Simulation summary

Task: estimate the ωB97M-V//r²SCAN+rVV10 result for the reaction Al* + en(g) → Al(en)* (en = ethylenediamine) at a top Al atom (originally bonded to 5 F) on 5-fold site of α-AlF3(01-12) (1.92 nm² surface cell) (remark: not checked against measurements).
Answer: reaction energy for uptake of the ligand -3.28 eV

Task: estimate the HSE06-D3(BJ)//r²SCAN+rVV10 result for the reaction Hf(C2H5)* + Cl* + C2H6(g) → Hf(C2H5)2* + HCl(g) at a top Hf atom (originally bonded to 4 O and 3 Cl) on chlorinated m-HfO2(-111) with 9.2 Cl/nm² (1.31 nm² surface cell) (remark: not checked against measurements; includes the strain of a crowded layer; may include a rearrangement of the surface).
Answer: reaction energy for uptake of the ligand 2.09 eV

Task: estimate the RPBE//r²SCAN+rVV10 result for the reaction Ga* + F* + Al(CH3)3(g) → Ga(CH3)* + AlF(CH3)2(g) at a top Ga atom (originally bonded to 6 F) on GaF3(01-12) at its sixfold site (2.01 nm² cell) (remark: not checked against measurements; a state may be metastable).
Answer: reaction energy for uptake of the ligand -1.27 eV

Q: What does r²SCAN+rVV10 give for the reaction Al(hfac)2* + F* + Hhfac(g) → Al(hfac)3* + HF(g) at a top Al atom (originally bonded to 4 F and 2 O) on amorphous AlOF (restructured surface, 1.39 nm² supercell) (remark: not checked against measurements; a state may be metastable; crowded by its periodic images; one site of one small amorphous model)?
A: The reaction energy for uptake of the ligand is 1.09 eV.